WCo2RuP4 [P-6m2] by r2SCAN meta-GGA → interband ε2 (0.5 eV) 23, interband ε2 (0.75 eV) 46, interband ε2 (1 eV) 36, interband ε2 (1.25 eV) 27, interband ε2 (1.5 eV) 30, interband ε2 (2 eV) 18
Sr2FeO3S [P4/nmm] by r2SCAN meta-GGA → interband ε2 (3 eV) 3.7, interband ε2 (5 eV) 1.5
Sc5Al2Bi2 [Cmce] by r2SCAN meta-GGA → interband ε2 (3 eV) 12, interband ε2 (5 eV) 8.2
Sc4AuAl3 [P4/mmm] by r2SCAN meta-GGA → interband ε2 (3 eV) 12, interband ε2 (5 eV) 6.9
BaPt2P2 [P4/nmm] by r2SCAN meta-GGA → interband ε2 (3 eV) 7.2, interband ε2 (5 eV) 6.7
FeCo6Ga [P-6m2] by r2SCAN meta-GGA → interband ε2 (3 eV) 14, interband ε2 (5 eV) 5.5
Zr5P2Te4 [R-3m] by r2SCAN+rVV10 → interband ε2 (3 eV) 13, interband ε2 (5 eV) 8.3
Y2CuAu [P21/m] by r2SCAN meta-GGA → interband ε2 (0.5 eV) 82, interband ε2 (0.75 eV) 55, interband ε2 (1 eV) 38, interband ε2 (1.25 eV) 30, interband ε2 (1.5 eV) 22, interband ε2 (2 eV) 12
CoPt3 [P4/mmm] by r2SCAN meta-GGA → interband ε2 (3 eV) 13, interband ε2 (5 eV) 5.6
Sr2YPd9 [R-3m] by r2SCAN meta-GGA → interband ε2 (3 eV) 12, interband ε2 (5 eV) 5.2
Pt5Ag2ZnB2 [P4/mbm] by r2SCAN meta-GGA → interband ε2 (3 eV) 11, interband ε2 (5 eV) 7.3
Sm4Pd10In21 [C2/m] by r2SCAN meta-GGA → interband ε2 (3 eV) 14, interband ε2 (5 eV) 6.4
TiNiAu [I4mm] by r2SCAN meta-GGA → interband ε2 (0.5 eV) 2.9, interband ε2 (0.75 eV) 20, interband ε2 (1 eV) 18, interband ε2 (1.25 eV) 10, interband ε2 (1.5 eV) 20, interband ε2 (2 eV) 20
Au2Ga2Bi [I4/mmm] by r2SCAN meta-GGA → interband ε2 (0.5 eV) 54, interband ε2 (0.75 eV) 79, interband ε2 (1 eV) 60, interband ε2 (1.25 eV) 46, interband ε2 (1.5 eV) 35, interband ε2 (2 eV) 22
Ta4Pd2N [Fd-3m] by r2SCAN meta-GGA → interband ε2 (3 eV) 15, interband ε2 (5 eV) 11
Ba2Pt6ZnGe [C2/m] by r2SCAN meta-GGA → interband ε2 (0.5 eV) 40, interband ε2 (0.75 eV) 33, interband ε2 (1 eV) 21, interband ε2 (1.25 eV) 19, interband ε2 (1.5 eV) 20, interband ε2 (2 eV) 21
SrPt2Bi4 [P42/mnm] by r2SCAN+rVV10 → interband ε2 (0.5 eV) 48, interband ε2 (0.75 eV) 54, interband ε2 (1 eV) 43, interband ε2 (1.25 eV) 33, interband ε2 (1.5 eV) 32, interband ε2 (2 eV) 23
La6AsP2Se3 [C2/m] by r2SCAN+rVV10 → interband ε2 (3 eV) 5.0, interband ε2 (5 eV) 7.9
Ti3Ni7P4 [C2/m] by r2SCAN meta-GGA → interband ε2 (3 eV) 16, interband ε2 (5 eV) 7.6
MgTa2Pt9 [P4/mmm] by r2SCAN meta-GGA → interband ε2 (3 eV) 28, interband ε2 (5 eV) 7.9
TbNiZn [P-62m] by r2SCAN meta-GGA → interband ε2 (0.5 eV) 106, interband ε2 (0.75 eV) 56, interband ε2 (1 eV) 37, interband ε2 (1.25 eV) 31, interband ε2 (1.5 eV) 20, interband ε2 (2 eV) 18
Y8CAs3S3 [R-3m] by r2SCAN meta-GGA → interband ε2 (3 eV) 5.5, interband ε2 (5 eV) 7.2
V6AuSn [Pm-3] by r2SCAN meta-GGA → interband ε2 (3 eV) 18, interband ε2 (5 eV) 7.7
holmium diboride [P6/mmm] by r2SCAN meta-GGA → interband ε2 (0.5 eV) 0.00, interband ε2 (0.75 eV) 0.05, interband ε2 (1 eV) 0.49, interband ε2 (1.25 eV) 1.3, interband ε2 (1.5 eV) 5.6, interband ε2 (2 eV) 7.6
TiNi2Pt [Cmcm] by r2SCAN meta-GGA → interband ε2 (3 eV) 26, interband ε2 (5 eV) 8.2
TiTaWIr [F-43m] by r2SCAN meta-GGA → interband ε2 (3 eV) 27, interband ε2 (5 eV) 17
CrCo2ZnN [P4/mmm] by r2SCAN meta-GGA → interband ε2 (0.5 eV) 34, interband ε2 (0.75 eV) 40, interband ε2 (1 eV) 29, interband ε2 (1.25 eV) 24, interband ε2 (1.5 eV) 26, interband ε2 (2 eV) 17
ZrFeRh4Zn2 [P4/mmm] by r2SCAN meta-GGA → interband ε2 (3 eV) 22, interband ε2 (5 eV) 8.0
L12 LaPd3 by r2SCAN meta-GGA → interband ε2 (0.5 eV) 0.00, interband ε2 (0.75 eV) 0.01, interband ε2 (1 eV) 0.05, interband ε2 (1.25 eV) 0.08, interband ε2 (1.5 eV) 0.11, interband ε2 (2 eV) 16
Sr2MgAg3 [Cm] by r2SCAN meta-GGA → interband ε2 (3 eV) 4.0, interband ε2 (5 eV) 3.0
Mg3PdAg [Cmcm] by r2SCAN meta-GGA → interband ε2 (0.5 eV) 75, interband ε2 (0.75 eV) 22, interband ε2 (1 eV) 8.4, interband ε2 (1.25 eV) 4.6, interband ε2 (1.5 eV) 5.0, interband ε2 (2 eV) 10
Ca2RuPdSn4 [Amm2] by r2SCAN meta-GGA → interband ε2 (0.5 eV) 59, interband ε2 (0.75 eV) 35, interband ε2 (1 eV) 25, interband ε2 (1.25 eV) 22, interband ε2 (1.5 eV) 16, interband ε2 (2 eV) 15